1. monoclinic Ag₂TiO₃(3 1 1̄) surface in C2/c, outermost layer a half layer of O, subsurface a half layer of O and Ag: DFT-r2SCAN outer atoms move out from slab middle (O) 0.03 Å
2. tetragonal Sr₂Au₃Ga₄Si(1 1 2) surface in P4̄m2, outermost layer AuGa, subsurface Sr₂AuGa₂Si: DFT-r2SCAN outer atoms move out from slab middle (Au) -0.34 Å, outer atoms move out from slab middle (Ga) -0.11 Å
3. UO2(IO3)2 in P21/c, (001) surface, ending in O over I, half a plane of O and O: DFT-r2SCAN outer atoms move out from slab middle (O) 0.11 Å
4. orthorhombic ZnBeTe₂(1 1 0) surface in Pmn2₁, outermost layer ZnBeTe₂, subsurface ZnBeTe₂: r2SCAN+rVV10 outer atoms move out from slab middle (Zn) -0.48 Å, outer atoms move out from slab middle (Be) -0.70 Å
5. tetragonal TbCo₂Si₂(1 0 3) surface in I4/mmm, outermost layer Co, subsurface Si: DFT-r2SCAN outer atoms move out from slab middle (Co) -0.28 Å
6. orthorhombic PdAu₄In₂(1 1 0) surface in Cmmm, outermost layer a half layer of Au, subsurface AuIn: DFT-r2SCAN outer atoms move out from slab middle (Au) -0.39 Å
7. trigonal Cu₂Al₃(0001) surface in P3̄m1, outermost layer Al, subsurface Cu: DFT-r2SCAN outer atoms move out from slab middle (Al) 0.00 Å
8. cubic HoIn₃(1 1 0) surface in Pm3̄m, outermost layer a half layer of In, subsurface HoIn: DFT-r2SCAN outer atoms move out from slab middle (In) -0.14 Å
9. monoclinic Mg(BF₄)F(1 0 0) surface in C2/c, outermost layer F, subsurface MgBF₃: DFT-r2SCAN outer atoms move out from slab middle (F) 0.00 Å
10. double perovskite Sr₂MgWO₆(0 0 1) surface in I4/m, outermost layer a half layer of Sr₂O₂, subsurface MgWO₄: DFT-r2SCAN outer atoms move out from slab middle (O) 0.05 Å, outer atoms move out from slab middle (Sr) -0.35 Å
11. monoclinic SrAg₂GeF₈(1 0 1) surface in P2/m, outermost layer F, subsurface F: DFT-r2SCAN outer atoms move out from slab middle (F) -0.72 Å
12. MgBe2S3 in Cc, (010) surface, ending in MgBeS over S: DFT-r2SCAN outer atoms move out from slab middle (Mg) -0.26 Å, outer atoms move out from slab middle (Be) -0.44 Å, outer atoms move out from slab middle (S) 0.05 Å
13. BaRh2Si2 in P21/c, (001) surface, ending in half a plane of Ba over Rh, Si, Rh, Si, Si, Rh, Si, Rh, 2 Ba and Rh: DFT-r2SCAN outer atoms move out from slab middle (Ba) -0.03 Å
14. tetragonal TlS in I4/mcm, (110) surface, ending in half a plane of Tl over S: r2SCAN+rVV10 outer atoms move out from slab middle (Tl) -0.34 Å
15. Cu2Cr3TaS8 in R-3m, (10-11) surface, ending in half a plane of Cr over Cu: DFT-r2SCAN outer atoms move out from slab middle (Cr) -0.37 Å
16. orthorhombic BaSiN₂(0 2 1) surface in Cmce, outermost layer SiN₂, subsurface Ba: DFT-r2SCAN outer atoms move out from slab middle (N) -0.26 Å, outer atoms move out from slab middle (Si) -0.39 Å
17. rosiaite-type MnSb₂O₆(101̄2) surface, outermost layer O, subsurface Sb: r2SCAN+U outer atoms move out from slab middle (O) 0.12 Å
18. monoclinic C₂H₈Cl₂CuN₄(1 0 0) surface in C2/c, outermost layer CuNCl, subsurface N: r2SCAN+rVV10 outer atoms move out from slab middle (N) 0.34 Å, outer atoms move out from slab middle (Cl) 0.32 Å, outer atoms move out from slab middle (Cu) -0.08 Å
19. orthorhombic Zr₄C₃O(1 1 0) surface in Cmmm, outermost layer a half layer of CO, subsurface 2 Zr: DFT-r2SCAN outer atoms move out from slab middle (C) -0.28 Å, outer atoms move out from slab middle (O) -0.35 Å
20. monoclinic C₁₂H₈Ca₂O₆(0 0 1) surface in P2₁/c, outermost layer H₂O (out of C₂H₂O), subsurface CaC₂H, C, 2 C (out of C₂H₂O) and CO₂: r2SCAN+rVV10 outer atoms move out from slab middle (O) -0.04 Å, outer atoms move out from slab middle (H) 0.00 Å
21. orthorhombic NiPdSi₂(1 1 0) surface in Pmc2₁, outermost layer Si, subsurface Si and NiPd: DFT-r2SCAN outer atoms move out from slab middle (Si) -0.24 Å
22. MgAl2O4 in Cmcm, (130) surface, ending in MgO over 2 O: DFT-r2SCAN outer atoms move out from slab middle (Mg) -0.10 Å, outer atoms move out from slab middle (O) 0.09 Å
23. HfSe2S in P21/m, (001) surface, ending in 2 Se over Hf: r2SCAN+rVV10 outer atoms move out from slab middle (Se) 0.01 Å
24. La3BiSe6 in Cmc21, (110) surface, ending in Se over La: r2SCAN+rVV10 outer atoms move out from slab middle (Se) -0.14 Å